Formula  Symmetry  Case  Method  Cell length a [Å]  Lattice parameter b [Å]  Unit-cell edge length c [Å]  Density ρ [g/cc]  ⟨dNN⟩ [Å]  Minimum first-shell coordination distance d_min of Bi [Å]
Rb2BiSbO4  C2  -3% uniaxial strain along [100]  r²SCAN  7.831  8.883  5.769  5.583  2.227  2.083